Computed values

We ran DFT-HSE06 on tetragonal Hf5Fe2Au [I4/mcm] and found that its N(E) within ~0.4 eV of EF is 0.615 states/eV per atom.